First-principles data

| formula | case | theory | remark | result |
|---|---|---|---|---|
| a-SiO2 with an OH site density of 4.1 sites/nm² | reaction O-[C3H9Si]* + HfCpCl3 → O-Hf(C5H5)Cl2* + [C3H9Si]Cl (HfCpCl3 = trichloro(cyclopentadienyl)hafnium) at a full inhibitor layer of (dimethylamino)trimethylsilane (bound by SiMe3(NMe2) + H* → SiC3H9* + C2H7N; 2.8 per nm²), less one molecule per cell,, 1.45 nm² cell | r2SCAN+rVV10 | one patch of a glass that a learned potential made; the slab has a lower form | reacting Si···Cl separation at the transition state 2.47 Å; reacting Hf···O separation at the transition state 2.26 Å; reacting Si···O separation at the transition state 2.27 Å; reacting Hf···Cl separation at the transition state 2.48 Å |
| otherwise H-terminated Si(001)-2×1 | band of the Si-H stretch of SiH bonded to Cl and two Si (one mode per cell) at the reacting site before the step Cl* + H* → HCl(g) (with one atom from each of two neighbouring top atoms that aren't dimerised (SiH-Cl and SiH-H); each site atom also has an outer H), 2.4 nm² cell | PBEsol | - | mean bond length ⟨r⟩ of the stretching bonds 1.511 Å |